Q: What does r²SCAN give for monoclinic cesium metaphosphate (P21/c, monoclinic)?
A: The volume is 18.7 Å3/atom.